With HSE06 on r²SCAN geometries, we obtain for an O atom (bonded to 2 In and 1 Ga; 2.88 Å from the defect) at interstitial H (charge -1; as a hydroxyl; nearest metals In at 2.7 Å, In at 2.8 Å, Ga at 3.2 Å, In at 3.5 Å and Zn at 3.5 Å) in amorphous InGaZnO4 (cooled at 270 K/ps) (remark: such values missed their lab check; a learned potential made the glass; it may ionize in a larger cell; metals trap two of the electrons, and in HSE06 such forms are almost never as stable as charge +1) a ¹⁷O C_Q of 5.12 MHz.